At the r2SCAN meta-GGA level, the dilute C_{Si} defect in Pt2Si (I4/mmm, #139) shows a heat of solution at saturation of 3.51 eV and a change of volume of -2.7 Å³ per solute atom.